First-principles data

| compound | symmetry | case | functional | E_surf [J/m2] |
|---|---|---|---|---|
| La13Ir3O24 | R-3 | (3-2-18) surface | r²SCAN | 1.06 |